According to HSE06, a (11-20)-oriented Co1 Mo2 Ni1 Si2 surface (space group R3m) (film 3.9 angstroms in thickness) (remark: doubtful: it includes the strain energy of another functional's geometry) has a γ_surf of 2.08 J/m2. According to PBEsol, the (110) surface of LuPo (space group Fm-3m) (13.0 Å film) has a γ_surf of 0.56 J/m2. According to LDA, a (100)-oriented Cr1 Rh1 surface (space group Cmmm) (film 11.4 angstroms in thickness) (remark: doubtful: it includes the strain energy of another functional's geometry) has a γ_surf of 3.28 J/m2. According to PBEsol, a (11-20)-oriented Br6 Pb1 Rb1 Tl1 surface (space group P312) (film 7.5 angstroms in thickness) has a γ_surf of 0.07 J/m2. According to r2SCAN+SOC, the (11-20) surface of Sr2Au2PAs (space group P-6m2) (8.8 Å film) (remark: doubtful: it includes the strain energy of another functional's geometry) has a γ_surf of 0.83 J/m2. According to PBEsol, a (110)-oriented Fe1 Mn1 Ti2 surface (space group P4/mmm) (film 8.3 angstroms in thickness) has a γ_surf of 2.82 J/m2. At the PBEsol level, a (100)-oriented stannite Cu2HgGeTe4 surface (film 9.2 angstroms in thickness) shows a γ_surf of 0.53 J/m2. At the r2SCAN+SOC level, the (111) surface of SrTl3 (space group Pm-3m) (14.1 Å film) shows a γ_surf of 0.41 J/m2. At the r2SCAN level, a (100)-oriented Au6 Cu3 Ga2 surface (space group P-1) (film 13.7 angstroms in thickness) (remark: doubtful: the cells may differ in a second way, such as a distortion that only some of them made, so their differences needn't come from the stated change) shows a γ_surf of 0.94 J/m2. According to r2SCAN, the (0001) surface of Ir3Rh (space group P63/mmc) (11.0 Å film) has a γ_surf of 2.46 J/m2. At the EAM (force field) level, a (11-20)-oriented Ag1 Au3 surface (space group P-6m2) (film 4.3 angstroms in thickness) shows a γ_surf of 1.13 J/m2. According to HSE12s, a (100)-oriented Ir2 Sb1 Sn1 Sr1 surface (space group P4/nmm) (film 4.4 angstroms in thickness) (remark: doubtful: it includes the strain energy of another functional's geometry) has a γ_surf of 0.93 J/m2. At the r2SCAN level, a (100)-oriented Mo8 Nb1 W2 surface (space group C2/m) (film 11.2 angstroms in thickness) shows a γ_surf of 3.70 J/m2. According to PBEsol, a (11-20)-oriented N1 Pd1 Ti2 surface (space group R-3m) (film 5.9 angstroms in thickness) has a γ_surf of 2.29 J/m2. According to r2SCAN, a (110)-oriented Br2 Ca1 Cl1 In1 surface (space group Cmcm) (film 12.2 angstroms in thickness) has a γ_surf of 0.27 J/m2. At the PET-OMat-S (machine-learned potential) level, a (101)-oriented Mg1 Zn4 Zr5 surface (space group P4/mmm) (film 13.0 angstroms in thickness) shows a γ_surf of 1.43 J/m2.